First-principles data

compound & system & functional & remark & energy relative to AbA Ba stacking [meV per unit cell] \\
\hline
antiparallel bilayer of boron phosphide on MoS2 in AbA Ac stacking & atomic planes listed from the bottom, A/B/C for anions, layers strained to share one in-plane unit cell & HSE06-D3(BJ) on r²SCAN+rVV10 geometries & not checked against measurements; sensitive to the layer spacing, which this method didn't relax & 37.41 \\